Calculated properties

| Formula | Symmetry | Case | Theory | Result |
|---|---|---|---|---|
| CaNi4O8 | R-3m, no. 166 | +1.5% (0001) biaxial strain, out-of-plane dimension fixed | r2SCAN meta-GGA | maximum site-projected spin moment 1.692 Bohr magnetons; E_strain 5.897 meV atom⁻¹; mean in-plane stress σ∥ (positive = tensile) 5.193 GPa |
| YZrPd2Sb2 | P-3m1 | - | DFT-LDA | V/N 20.1 Å^3/atom |